When Pt4SiP [R-3m] (on the lattice of Rh4SiP) is calculated with PBEsol, the DOS within ~0.2 eV of E_F is 0.736 states/eV per atom, the orientationally averaged unscreened plasma frequency is 6.068 eV, the Drude ħω_p (ab-plane component) is 6.063 eV, the c-axis unscreened plasma energy is 6.078 eV, the bulk resistivity × MFP, directional mean is 7.664 10⁻¹⁶ Ω m² and the ρ_0λ within the basal plane is 7.617 10⁻¹⁶ Ω m².
We ran HSE06 on InBNP [Pmc21, no. 26] and found that its DOS within ~0.2 eV of E_F is 0.027 states/eV per atom.
When Fe2Pd2Al [R-3m, no. 166] is calculated with HISS, the DOS within ~0.2 eV of E_F is 0.380 states/eV per atom, the spin polarization near the Fermi level is -48.36 % and the highest spin moment of any atom is 3.288 μB.
We ran vdW-DF2 on LaCuIrP2 [I-4m2, no. 119] (remark: doubtful: it relaxed to a cell whose proportions differ from the given one's by over 8%) and found that its DOS within ~0.2 eV of E_F is 0.665 states/eV per atom.
When NiGe (nickel germanide) [Pmmn, no. 59] is calculated with LDA, the DOS within ~0.2 eV of E_F is 0.309 states/eV per atom and the average Fermi velocity is 6.031 10⁵ m/s.
We ran PBEsol on Hf3Sb [Pm-3n, no. 223] and found that its DOS within ~0.2 eV of E_F is 1.159 states/eV per atom.
We ran optB86b-vdW on Ta5Zn [P-62m, no. 189] and found that its DOS within ~0.2 eV of E_F is 1.347 states/eV per atom.
When EuC2 (europium dicarbide) [I4/mmm, no. 139] is calculated with PBEsol, the DOS within ~0.2 eV of E_F is 2.200 states/eV per atom, the average Fermi velocity is 0.702 10⁵ m/s, the spin polarization near the Fermi level is 94.32 % and the highest spin moment of any atom is 6.416 μB.
We ran TM on LaAu2AgGa2 [P-3m1, no. 164] and found that its DOS within ~0.2 eV of E_F is 0.536 states/eV per atom.
When CdAg5 [F-43m, no. 216] is calculated with PBEsol+U, the DOS within ~0.2 eV of E_F is 0.353 states/eV per atom.
When Zr2ZnC [R-3m, no. 166] is calculated with LAK, the DOS within ~0.2 eV of E_F is 0.340 states/eV per atom and the average Fermi velocity is 4.802 10⁵ m/s.
When Ga3AlN2As2 [Cm, no. 8] (with the lattice vectors of Ga3AlN2P2) is calculated with PBEsol, the DOS within ~0.2 eV of E_F is 0.065 states/eV per atom.
We ran rVV10 on rock-salt vanadium carbide (shear strain of +1.12% between the [110] and [001] directions) and found that its DOS within ~0.2 eV of E_F is 0.593 states/eV per atom, its average Fermi velocity is 4.480 10⁵ m/s, its ΔE vs. the undeformed cell is 0.646 meV atom⁻¹ and its shear stress is 2.044 GPa.
We ran LDA on A15 niobium-germanium (ε_[110] = +1.5%, uniaxial) and found that its DOS within ~0.2 eV of E_F is 1.337 states/eV per atom, its ΔE vs. the undeformed cell is 1.448 meV atom⁻¹ and its uniaxial stress σ (positive in tension) is 2.595 GPa.
When Ta2AuSi [P4/mmm, no. 123] is calculated with r²SCAN, the DOS within ~0.2 eV of E_F is 0.468 states/eV per atom, the average Fermi velocity is 4.798 10⁵ m/s, the orientationally averaged unscreened plasma frequency is 4.641 eV, the Drude ħω_p (ab-plane component) is 4.994 eV, the bulk resistivity × MFP, directional mean is 13.33 10⁻¹⁶ Ω m² and the ρ_0λ within the basal plane is 11.63 10⁻¹⁶ Ω m².
We ran WC on ReRh2 [Cmcm, no. 63] ((010) plane strained biaxially by +1%) and found that its DOS within ~0.2 eV of E_F is 0.659 states/eV per atom.
When ScRh2PtB [P4/mmm, no. 123] is calculated with OFR2, the DOS within ~0.2 eV of E_F is 0.060 states/eV per atom.
When Y2AgAuTe [P-6m2, no. 187] is calculated with WC, the DOS within ~0.2 eV of E_F is 0.997 states/eV per atom.
When Ga3AlN2Sb2 [Pmm2, no. 25] is calculated with HSE06, the DOS within ~0.2 eV of E_F is 0.209 states/eV per atom.
When CuSn [P21/m, no. 11] is calculated with PBEsol, the DOS within ~0.2 eV of E_F is 0.334 states/eV per atom and the average Fermi velocity is 10.95 10⁵ m/s.
When RuRh2Pt [I-4m2, no. 119] is calculated with r²SCAN, the DOS within ~0.2 eV of E_F is 1.169 states/eV per atom, the average Fermi velocity is 4.613 10⁵ m/s, the orientationally averaged unscreened plasma frequency is 7.734 eV, the Drude ħω_p (ab-plane component) is 8.096 eV, the c-axis unscreened plasma energy is 6.954 eV and the bulk resistivity × MFP, directional mean is 4.622 10⁻¹⁶ Ω m².
When Ta2WMo [P4mm] is calculated with HSE06, the DOS within ~0.2 eV of E_F is 0.501 states/eV per atom and the average Fermi velocity is 7.932 10⁵ m/s.
When LaYCo2Ge2Si4 [Amm2, no. 38] is calculated with rev-vdW-DF2, the DOS within ~0.2 eV of E_F is 0.330 states/eV per atom.
When HfZrSe2Te2 [P-3m1, no. 164] ((0001) plane strained biaxially by -1%) is calculated with optB88-vdW, the DOS within ~0.2 eV of E_F is 0.275 states/eV per atom, the ΔE vs. the undeformed cell is 2.122 meV atom⁻¹ and the average in-plane stress (tensile positive) is -1.104 GPa.
When Nb5Ag [P4/mmm] is calculated with LDA, the DOS within ~0.2 eV of E_F is 0.963 states/eV per atom.
When Ca2Au [Cmce, no. 64] (ε_[100] = -1%, uniaxial) is calculated with HISS, the DOS within ~0.2 eV of E_F is 0.599 states/eV per atom.
We ran HISS on V5Ni [P2/m] (+1.5% biaxial strain in the (001) plane, other dimensions held) and found that its DOS within ~0.2 eV of E_F is 0.769 states/eV per atom.
We ran r²SCAN on NbRh2Hg [I4/mmm, no. 139] ((001) plane strained biaxially by +1%) and found that its DOS within ~0.2 eV of E_F is 0.407 states/eV per atom, its average Fermi velocity is 5.581 10⁵ m/s, its ΔE vs. the undeformed cell is 2.097 meV atom⁻¹ and its average in-plane stress (tensile positive) is 2.113 GPa.
When Ti3Pd [Pm-3n] is calculated with r²SCAN, the DOS within ~0.2 eV of E_F is 1.273 states/eV per atom, the Hill shear modulus is 43.71 GPa, the Hill Young's modulus E_H is 119.3 GPa, the elastic stiffness c11 is 222.3 GPa, the elastic stiffness c12 is 109.0 GPa and the elastic stiffness c44 is 36.73 GPa.
When 1T-VSe2 [P-3m1] is calculated with r2SCAN+rVV10, the DOS within ~0.2 eV of E_F is 0.523 states/eV per atom, the average Fermi velocity is 1.815 10⁵ m/s, the spin polarization near the Fermi level is 83.70 % and the highest spin moment of any atom is 1.315 μB.
When TaMoVCrC2 [P4mm] is calculated with MS2, the DOS within ~0.2 eV of E_F is 0.506 states/eV per atom.
When HfZrS2Te2 [Cm, no. 8] ((100) plane strained biaxially by -1%) is calculated with LDA, the DOS within ~0.2 eV of E_F is 0.143 states/eV per atom.